Q: What does LDA give for a neutral Se vacancy defect (v_{Se}) (site 1 of 2) in ordered ZnS0.625Se0.25Te0.125 [P3m1] (48-atom cell, from the pure elements) (remark: doubtful: it includes the strain energy of another functional's geometry)?
A: The defect formation energy is 3.82 eV.

Task: estimate the HSE06 result for a neutral Zn vacancy defect (v_{Zn}) (site 2 of 3) in Ir6Zn5Ge [Cmmm] (36-atom cell, from the pure elements) (remark: doubtful: it includes the strain energy of another functional's geometry).
Answer: defect formation energy 3.50 eV

Q: What does SevenNet-l3i5 (machine-learned potential) give for a neutral Cd vacancy defect (v_{Cd}) (site 3 of 7) in ordered Cd0.875Zn0.125Se0.125Te0.875 [R3m] (48-atom cell, from the pure elements)?
A: The defect formation energy is 1.43 eV.

Task: estimate the SevenNet-l3i5 (machine-learned potential) result for neutral interstitial F (F_{i}) in Rb2KPdF6 [I4/m] (30-atom cell, from the pure elements).
Answer: defect formation energy -1.09 eV

Q: What does HSE06 give for neutral antisite Cd on the Hg sublattice (Cd_{Hg}) in ordered Cd0.5Hg0.5S [I-42d] (32-atom cell, from the pure elements) (remark: doubtful: it includes the strain energy of another functional's geometry)?
A: The defect formation energy is -1.06 eV.

Task: estimate the r2SCAN result for a neutral H interstitial in Pd3S8 [R-3] (33-atom cell, S-rich).
Answer: defect formation energy 0.35 eV

Task: estimate the LDA result for a neutral P vacancy defect (v_{P}) (site 3 of 4) in CdAl4P4Se [R3m] (40-atom cell, from the pure elements) (remark: doubtful: it includes the strain energy of another functional's geometry).
Answer: defect formation energy 4.21 eV

Task: estimate the r2SCAN result for a neutral O vacancy defect (v_{O}) (4-fold site) in Sc6NbO12 [R-3] (38-atom cell, from the pure elements).
Answer: defect formation energy -0.74 eV

Task: estimate the r2SCAN result for a neutral Si vacancy (site 4 of 4) in Nb4IrPd3Si4 [Pm] (24-atom cell, from the pure elements).
Answer: defect formation energy 3.02 eV

Task: estimate the LDA result for a neutral Se vacancy in a sheet of PtPd2Te3Se3 (36-atom cell, from the pure elements) (remark: doubtful: it includes the strain energy of another functional's geometry).
Answer: defect formation energy 1.49 eV

Q: What does MACE-MPA-0 (machine-learned potential) give for a neutral Ga-on-Si antisite in RuCoGaSi [F-43m] (32-atom cell, from the pure elements)?
A: The defect formation energy is 0.29 eV.

Task: estimate the MACE-MPA-0 (machine-learned potential) result for the neutral C interstitial (C_{i}) in HfZr4Ag [P4/mmm] (24-atom cell, from the pure elements).
Answer: defect formation energy -1.72 eV

Task: estimate the HSE06 result for neutral antisite P on the Ru sublattice (P_{Ru}) (4-fold site) in ZrRu6P4 [P-6m2] (33-atom cell, from the pure elements) (remark: doubtful: it includes the strain energy of another functional's geometry).
Answer: defect formation energy 3.14 eV

Task: estimate the PBEsol result for a neutral Cu-on-Ti antisite in TiFeCuAl [F-43m] (32-atom cell, from the pure elements).
Answer: defect formation energy 1.16 eV

Q: What does r2SCAN give for the neutral Cu interstitial (Cu_{i}) in Ga3Al4P6As [R3m] (56-atom cell, from the pure elements)?
A: The defect formation energy is 2.08 eV.

Q: What does r2SCAN+SOC give for a neutral Al vacancy defect (v_{Al}) in LaCuAlSi2 [I-4m2] (25-atom cell, from the pure elements) (remark: doubtful: it includes the strain energy of another functional's geometry)?
A: The defect formation energy is 0.56 eV.

Q: What does PBEsol give for a neutral Mn vacancy defect (v_{Mn}) (next to 2 Co, 8 Mn and 2 Pt) in Mn6CoPt [P4/mmm] (32-atom cell, from the pure elements) (remark: doubtful: the cells may be in different spin or electronic states, so their differences needn't come from the stated change)?
A: The defect formation energy is 3.03 eV.

Task: estimate the r2SCAN result for a neutral Ga vacancy defect (v_{Ga}) (5-fold site) in Sr3Pt4Ga7 [P-1] (28-atom cell, from the pure elements).
Answer: defect formation energy 1.24 eV

Q: What does SOGGA give for neutral antisite Al on the As sublattice (Al_{As}) (next to 1 Al and 3 B) in GaAl2BAs4 [R3m] (32-atom cell, from the pure elements)?
A: The defect formation energy is 1.64 eV.

Q: What does r2SCAN give for a neutral N vacancy (site 1 of 4) in ScInAl2N4 [Pmm2] (32-atom cell, from the pure elements)?
A: The defect formation energy is 3.62 eV.

Task: estimate the PET-OMAD-S (machine-learned potential) result for a neutral S vacancy defect (v_{S}) (next to 4 Cd) in ordered Mg0.25Cd0.75S0.5Se0.5 [Amm2] (32-atom cell, from the pure elements).
Answer: defect formation energy 2.55 eV

Q: What does PET-OMat-S (machine-learned potential) give for a neutral Mg-on-Pd antisite (12-fold site) in MgPd5Ga [P4/mmm] (28-atom cell, from the pure elements)?
A: The defect formation energy is -1.15 eV.

Task: estimate the LDA result for a neutral Ga vacancy (next to 1 Ga, 2 S and 1 Te) in a sheet of Ga2TeS (32-atom cell, from the pure elements) (remark: doubtful: it includes the strain energy of another functional's geometry).
Answer: defect formation energy 1.91 eV

Q: What does PBEsol give for a neutral C vacancy defect (v_{C}) (site 1 of 4) in Hf6NbC7 [R-3m] (42-atom cell, from the pure elements)?
A: The defect formation energy is 0.56 eV.

Task: estimate the HSE06 result for a neutral Ni vacancy defect (v_{Ni}) (site 1 of 2) in Y2Ni2Te [P-6m2] (35-atom cell, from the pure elements) (remark: doubtful: it includes the strain energy of another functional's geometry).
Answer: defect formation energy 0.78 eV

Task: estimate the r2SCAN+SOC result for a neutral Mg vacancy defect (v_{Mg}) in MgRh3B [Amm2] (30-atom cell, from the pure elements) (remark: doubtful: it includes the strain energy of another functional's geometry).
Answer: defect formation energy 2.31 eV

Task: estimate the PBEsol result for neutral antisite Sr on the Ba sublattice (Sr_{Ba}) in BaSr2Cu [R3m] (28-atom cell, from the pure elements).
Answer: defect formation energy 0.02 eV

Task: estimate the r2SCAN-L result for a neutral Cu vacancy defect (v_{Cu}) (site 1 of 2) in Cu3AlTe4 [I-42m] (32-atom cell, from the pure elements) (remark: doubtful: it includes the strain energy of another functional's geometry).
Answer: defect formation energy 0.82 eV

Task: estimate the HSE06 result for a neutral O vacancy defect (v_{O}) (site 1 of 2) in MgY2HfO6 [R3] (40-atom cell, from the pure elements) (remark: doubtful: it includes the strain energy of another functional's geometry).
Answer: defect formation energy 6.85 eV

Task: estimate the HSE06 result for a neutral K vacancy in KHg2AlS4 [I222] (32-atom cell, from the pure elements) (remark: doubtful: it includes the strain energy of another functional's geometry).
Answer: defect formation energy 4.66 eV

Q: What does r2SCAN give for neutral antisite Ga on the Al sublattice (Ga_{Al}) (next to 4 P) in Ga3Al3P5As [P2] (24-atom cell, from the pure elements)?
A: The defect formation energy is 0.44 eV.

Task: estimate the PBEsol result for a neutral Nb vacancy defect (v_{Nb}) in ordered Ta0.5Nb0.5Ru3 [I4/mmm] (32-atom cell, from the pure elements).
Answer: defect formation energy 4.48 eV